DD-PBE0 on HSE06 geometries predicts that Ga on Al's site next to Si on Al's site in α-Al2O3 (space group R-3c) (charge 0, spin 1/2, about C3 symmetry, nucleus: O with 4 Al at 1.86 to 2.00 Å, 3.09 Å from the atom with the most spin, mean of 3 alike) (remark: this charge is never the stable one) has a ¹⁷O Fermi contact term of -7.04 MHz, an A_dip(¹⁷O) (A∥ = A_iso + 2A_dip) of -0.63 MHz, a ¹⁷O quadrupole coupling constant of 2.27 MHz and a spin-up minus spin-down electron count in the atom's Voronoi cell of 0.007 electrons.

r²SCAN on HSE06 geometries gives a Rh_Hf center in monoclinic hafnium oxide (space group P2₁/c) (charge +2, spin 3/2, about C1 symmetry, nucleus: O with 3 Hf at 2.16 to 2.21 Å, 2.85 Å from the atom with the most spin) (remark: a lower, rearranged state exists; in a test radical the isotropic part was over 25% off the all-electron value) a ¹⁷O Fermi contact term of -28.3 MHz and an A_dip(¹⁷O) (A∥ = A_iso + 2A_dip) of -34.8 MHz.

DD-PBE0 on HSE06 geometries gives a Si_Hf-Sr_Hf pair in ordered Hf₀.₅Zr₀.₅O₂ (space group Pc) (polar orthorhombic phase, Hf and Zr in alternate (001) planes, charge -1, spin 1/2, about C1 symmetry, nucleus: O with 2 Hf at 2.07 to 2.12 Å and 1 Zr at 2.15 Å, 2.56 Å from the atom with the most spin) (remark: this charge is never the stable one) a ¹⁷O Fermi contact term of -8.14 MHz, an A_dip(¹⁷O) (A∥ = A_iso + 2A_dip) of -7.81 MHz, a ¹⁷O quadrupole coupling constant of 1.60 MHz and a spin-up minus spin-down electron count in the atom's Voronoi cell of 0.044 electrons.

r²SCAN on HSE06 geometries predicts that a Ti_Zr center in monoclinic zirconia (space group P2₁/c) (charge -1, spin 1/2, about C1 symmetry, nucleus: O with 2 Zr at 2.01 to 2.12 Å and 1 Ti at 2.05 Å, 2.05 Å from the atom with the most spin) (remark: in a test radical the isotropic part was over 25% off the all-electron value) has a ¹⁷O Fermi contact term of 2.50 MHz and an A_dip(¹⁷O) (A∥ = A_iso + 2A_dip) of -1.60 MHz.

PBEsol on HSE06 geometries gives Pt on Mg's site in MgO (space group Fm-3m) (charge -1, spin 1/2, about D4h symmetry, nucleus: O with 5 Mg at 1.89 to 2.08 Å, 2.45 Å from the atom with the most spin, mean of 2 alike) a ¹⁷O Fermi contact term of 13.7 MHz, an A_dip(¹⁷O) (A∥ = A_iso + 2A_dip) of 0.88 MHz, a ¹⁷O quadrupole coupling constant of 0.82 MHz and a spin-up minus spin-down electron count in the atom's Voronoi cell of -0.012 electrons.